compound & symmetry & method & result \\
\hline
cubic MnPdPtAl intermetallic & F$\bar{4}$3m & DFT-r2SCAN & atomic volume 14.6 Å3/atom \\
tetragonal Mg$_{2}$PdPt intermetallic & I4/mmm & DFT-r2SCAN & magnitude of the Pd quadrupole coupling constant 75.9 MHz; maximum palladium nuclear quadrupole resonance (NQR) frequency 22.8 MHz \\
monoclinic FeHf$_{4}$S$_{8}$ (iron hafnium sulfide) & C2/m & DFT-r2SCAN & atomic volume 20.3 Å3/atom \\
triclinic C$_{13}$H$_{18}$BrNO$_{2}$ & P$\bar{1}$ & r2SCAN+rVV10 & number of 2p electrons per carbon atom in filled states 2.8; C 2p-band center vs. VBM (occupied states) -4.52 eV; number of 1s electrons per hydrogen atom in filled states 0.7; H 1s-band center vs. VBM (occupied states) -5.21 eV; number of 2p electrons per oxygen atom in filled states 4.7; O 2p-band center vs. VBM (occupied states) -2.29 eV \\